Simulation summary

Calculations on V(SH)S (space group P2₁/m) with DFT (r2SCAN) yield a shear modulus of 13 GPa and a Young's modulus of 35 GPa.
With r2SCAN+rVV10, we obtain for Eu2Zn2As3 (space group C2/m) a magnetic moment of 2.0 μB/atom.